Simulation summary

crystal & symmetry & system & observed & functional & remark & result \\
\hline
Fe$_5$Ga & Cmmm & interstitial N atom ($\mathrm{N_{i}}$) & - & DFT-r2SCAN & - & E$_b$ of one added N atom -0.10 eV; relaxation volume of one N interstitial 6.5 Å³; ΔM$_{tot}$ of the cell on adding one N atom -1.22 μ_B \\
zinc tin nitride & Pmc2$_1$ & - & - & DD-r²SCANH with spin-orbit coupling & - & DD-r²SCANH direct–fundamental gap difference E$_g$,dir − E$_g$ 0.00 eV \\
Ba$_3$Pt$_4$Sb$_4$(015) slab & Immm & - & - & r²SCAN+rVV10 & - & work function Φ 3.82 eV \\
inverse spinel nickel ferrite & Imma & transition: Curie & NiFe2O4 (Fd-3m): Curie temperature 843 K (ferromagnetic Curie point, lower end of the magnetic transition region) & HSE06 fit to orders, Monte Carlo & - & Curie temperature from HSE06 energy mapping 675 K \\
Ta$_2$CoB$_2$ & Immm & - & - & DFT-r2SCAN & - & volume 10.9 Å³/atom \\
Ac$_5$Pt$_2$O$_{12}$ & C2/m & - & - & DFT-r2SCAN & - & maximum local moment m$_{max}$ 0.17 μ_B; saturation magnetisation μ_0M_s 0.04 T; magnitude of the spin polarization at the Fermi level 76 %; energy of the lowest non-ferromagnetic order relative to the ferromagnetic state 5 meV per magnetic atom \\
Ba$_2$Pd$_3$In$_5$ & Ibam & interstitial H atom ($\mathrm{H_{i}}$) & - & DFT-r2SCAN & - & E$_b$ of one added H atom 0.10 eV; relaxation volume of one H interstitial 2.5 Å³; ΔM$_{tot}$ of the cell on adding one H atom 0.00 μ_B \\
Dy$_2$InSe & P6$_3$/mmc & - & - & DFT-r2SCAN & - & mass density 8.12 g cm⁻³; decomposition energy (negative if stable) 63 meV/atom; density of states at the Fermi level 0.59 per eV per atom \\
orthorhombic dimolybdenum carbide(111) slab & - & - & - & DFT-r2SCAN & - & adsorption energy E$_{ads}$ of O at the r2SCAN level -1.90 eV; adsorption energy E$_{ads}$ of C at the r2SCAN level 0.73 eV; r2SCAN adsorption energy of C relative to that of O 2.63 eV \\
ScPuO$_4$ & P2/c & - & - & DFT-r2SCAN & - & mass density 8.48 g cm⁻³; decomposition energy (negative if stable) 20 meV/atom; E$_{coh}$ 6.48 eV per atom \\
Nb2Ni3Si & P63/mmc & - & - & DFT-r2SCAN & - & bulk elastic modulus 223 GPa \\
chalcopyrite CuGaTe2 & I-42d & - & formation enthalpy -168.2 kJ/mol & DFT-HSE06 & - & heat of formation -0.43 eV per atom \\
Ta$_2$OsAl$_3$ & P6$_3$/mmc & - & - & DFT-r2SCAN & - & degree of current spin polarization (negative when minority-spin dominated) 0.00 %; minimum plasma frequency over all directions 3.44 eV; ħω_p (largest principal component) 3.58 eV; bulk resistivity times mean free path, ρ$_{0λ}$ 15.1 10⁻¹⁶ Ω m²; resistivity times electron mean free path along the axis where the product is smallest 15.1 10⁻¹⁶ Ω m²; ρ$_{0λ}$ along the worst transport axis 15.2 10⁻¹⁶ Ω m² \\
In$_2$Se$_5$ & C2/m & - & - & r²SCAN+rVV10 & - & volume 27.7 Å³/atom \\
TiMoTc(021) slab & Cmcm & - & - & r²SCAN+rVV10 & - & γ$_{surf}$ 3.51 J m⁻² \\
Mg$_3$ZnS$_4$ & P-43m & - & - & DFT-r2SCAN & - & calculated bandgap 3.59 eV \\
Ag2BeSiTe4 & I-4 & face: (1 0 0) & - & a search for surface states (r²SCAN+rVV10) & - & calculated E$_g$(surface) 0.98 eV \\
In$_3$AlP$_4$ & P-43m & - & - & the study of doping limits (r²SCAN, against HSE06's band edges) & - & n-type pinning energy below the CBM -0.45 eV; VBM-referenced Fermi energy at the hole-doping limit -0.15 eV; larger of the n-type and p-type doping limits -0.15 eV \\
SrAl$_2$Si$_2$(10-11) slab & P-3m1 & - & - & DFT-r2SCAN & - & adsorption energy E$_{ads}$ of F at the r2SCAN level -1.627 eV \\
TlBiSe2 & R-3m & neutral Se vacancy & - & r²SCANh & - & change in net magnetic moment per vacancy 0.00 μ_B \\
Na2SnSe3 & Cc & - & Na2SnSe3 (orthorhombic): density 3.86 g/cm³ (single crystal, calculated from X-ray cell) & r²SCAN+rVV10 & - & mass density 3.71 g cm⁻³; decomposition energy (negative if stable) 51 meV/atom; E$_{coh}$ 3.20 eV per atom \\
Cu9Al27As18TeSe17 & Pmm2 & - & - & r²SCANh & - & calculated fundamental gap including spin–orbit effects 1.88 eV; mass density 4.26 g cm⁻³; decomposition energy (negative if stable) 12 meV/atom \\
GaAl$_2$Sb$_3$(010) slab & Cc & - & - & DFT-r2SCAN & on (010), next to Al and Sb & H$_2$ dissociation barrier starting from the gas-phase molecule at the r2SCAN level 0.939 eV; r²SCAN co-adsorption energy of adjacent H$_2$ fragments 0.31 eV; r²SCAN transition state energy for dissociative chemisorption of H$_2$ 0.94 eV \\
In$_3$Se$_4$ & R-3m & - & - & DFT-PBEsol & - & heat of formation -0.50 eV per atom \\
Co$_4$Ga$_3$Pb(0001) slab & R-3m & - & - & DFT-r2SCAN & - & adsorption energy E$_{ads}$ of C at the r2SCAN level 2.064 eV; r²SCAN adsorption energy of CH$_3$ 0.92 eV; E$_{ads}$(C) − E$_{ads}$(CH$_3$) (r²SCAN) 1.15 eV \\
Pr5As4Te & Immm & - & - & DFT-r2SCAN & - & bulk elastic modulus 71 GPa \\
Y$_2$Pt$_4$Ga$_3$(150) slab & Cmce & - & - & DFT-r2SCAN & - & work function Φ 3.87 eV \\
KSO$_2$Br & Pmmn & Mn substitutional on S (MnS) & - & r²SCAN+rVV10, against HSE06's band edges & - & E$_C$ − E$_D$ 1.72 eV; distance of the deepest charge transition level from the closer band edge 0.97 eV; defect-related photoluminescence (PL) peak energy 0.60 eV; classical capture barrier height in the configuration coordinate diagram 0.08 eV \\
orthorhombic MgSiN2 & Pna21 & - & - & DFT-HSE06 & - & minimum vertical separation between the two lowest conduction bands near the CBM (HSE06, up to 5 eV) 1.06 eV \\
face-centered cubic aluminum(111) slab & - & - & - & RPBE & - & ΔE_O (RPBE) -1.602 eV \\
RbBiGeS$_4$ & P2$_1$/c & - & - & DFT-r2SCAN & - & total magnetic moment per atom 0.00 Bohr magnetons per atom \\
CuGe$_{12}$Si$_{16}$As$_3$ & P1 & - & - & DFT-r2SCAN & - & mass density 3.93 g cm⁻³; decomposition energy (negative if stable) 59 meV/atom; E$_{coh}$ 4.15 eV per atom \\